Calculated properties

formula & space group & system & functional & remark & max. atomic spin moment ms [μ_B] \\
\hline
Ba3Ti4Mn2O15 & C2/m & - & DFT (r2SCAN) & - & 2.840 \\
La8CoNi3O17 & C2 & - & PBE+U & - & 1.700 \\
AgInFe4O8 & F-43m & - & DFT (PBEsol) & not the ground state; doubtful & 3.683 \\
MnNiF4 & Cmmm & uniaxial strain ∥ [100]: -0.8% & PBE+U & - & 4.685 \\